Task: estimate the DFT-r2SCAN result for KCaO₆(O₂) in I4̄c2.
Answer: total magnetic moment per atom 0.10 μB per atom

Q: What does DFT-r2SCAN give for RbAu₃Sn₂ in P1̄?
A: The total magnetic moment per atom is 0.00 μB per atom.